Calculated properties

C10H10Cl10Cu3N2 [P-1] / r²SCAN+rVV10 / Curie-Weiss temperature θ_CW: -5.0 K
ZnNiF4 [Cmmm] / r²SCAN+U / Curie-Weiss temperature θ_CW: -7.8 K